First-principles data

Compound	Symmetry	Case	Theory	Remark	Lowest optical phonon at the zone centre (negative if imaginary) [cm⁻¹]
CoTiCa$_{2}$O$_{6}$	P4/mmm	-	PET-OMat-S (machine-learned potential)	-	-180.8
γ-TiAl	P4/mmm	-1.2% biaxial strain in the (100) plane	DFT (LDA)	-	279.7
ordered In$_{0.5}$Ga$_{0.5}$P	P3m1	-	DFT (LDA)	-	60.01
RbLiTaNbO6	R3m	-	MACE-MPA-0 (machine-learned potential)	-	77.73
VNb	Cmmm	under biaxial strain of -2.4% in the (010) plane	MACE-MPA-0 (machine-learned potential)	-	177.0
SnHfS$_{2}$Se$_{2}$	P3m1	pressure: 1 GPa	MACE-MPA-0+D3(BJ) (machine-learned potential)	-	20.82
MoTiN$_{2}$	P$\bar{6}$m2	pressure: 6 GPa	DFT-PBE	-	241.7
TiGe	P6$_{3}$/mmc	at the lattice parameters of SnGe	DFT-PBE	-	84.25
ordered Sn$_{0.25}$Si$_{0.25}$Ge$_{0.5}$	P$\bar{4}$m2	-	PET-OMat-S (machine-learned potential)	-	65.12
PbSi4CGe4	Imm2	-	MACE-MPA-0 (machine-learned potential)	-	41.21
Cu$_{2}$TaZr	P4mm	-	EAM (force field)	-	31.32
InS	-	sheet	PET-OMAD-S (machine-learned potential)	-	32.22
hcp Ag	P6$_{3}$/mmc	under biaxial strain of -3.6% in the (0001) plane	DFT-PBE	-	56.29
m-HfO$_{2}$	-	-	PET-MAD-S 1.6 (machine-learned potential)	-	102.3
ordered InGa$_{0.5}$Al$_{0.5}$O$_{3}$	P$\bar{6}$m2	pressure: 8 GPa	SevenNet-l3i5 (machine-learned potential)	-	88.01
VBi$_{2}$AsO$_{8}$	I$\bar{4}$	-	PET-OMat-S (machine-learned potential)	-	69.50
NbSi$_{2}$CGe$_{2}$	Imm2	-	PET-OMat-S (machine-learned potential)	-	64.05
BN	Fmm2	pressure: 1 GPa	GFN1-xTB (tight binding)	-	629.9
LuYCl$_{6}$	C2	+1% [100] uniaxial strain	PBE+D3(BJ)	-	48.81
Hg$_{3}$S$_{2}$Se	P$\bar{3}$m1	at the lattice parameters of Pb$_{3}$S$_{2}$Se	DFT-PBE	-	-160.3
PbGe$_{7}$	P3m1	-	PET-OMat-S (machine-learned potential)	-	31.10
ordered Sc$_{0.8}$Al$_{0.2}$N	I4/mmm	pressure: 2.5 GPa	DFT-PBE	-	-54.81
AlPtMo$_{3}$Nb$_{3}$	Pmm2	-	PET-MAD-S 1.6 (machine-learned potential)	-	106.2
Mg3SSe2	P3m1	-	SevenNet-0 (machine-learned potential)	-	50.70
Cr$_{4}$FeMgO$_{8}$	Imm2	-	SevenNet-0 (machine-learned potential)	doubtful	124.0
GeSi2	I-4m2	-1% biaxial strain in the (001) plane	DFT (LDA)	-	92.96
ZnGeN$_{2}$	R3m	-	DFT-PBEsol	-	120.4
W2MoS6	P3m1	+3% biaxial strain in the (0001) plane	PET-MAD-S 1.6+D3(BJ) (machine-learned potential)	-	22.53
ordered Sc$_{0.5}$In$_{0.25}$Al$_{0.25}$N	P4/mmm	-	DFT-PBEsol	-	-59.68
ordered Hg$_{0.5}$Zn$_{0.5}$Te	R3m	under biaxial strain of +1.2% in the (11$\bar{2}$0) plane	DFT-PBE	-	29.03
ZnSn	I-4m2	-	PET-MAD-S 1.6 (machine-learned potential)	-	33.39
CdRbI$_{3}$	P6$_{3}$mc	-	PET-OMAD-S+D3(BJ) (machine-learned potential)	-	-29.35